GeH4 adsorbed on amorphous HfO2 with 6.7 F per nm², coverage 0.84 per nm², intact; r2SCAN+rVV10 (remark: one small patch, and a learned potential made the glass; the surface is metastable, as it has a lower form); closest bonding distance of adsorbate H to surface Hf: 2.50 angstrom; largest change in germanium-hydrogen bond length on adsorption: 0.020 angstrom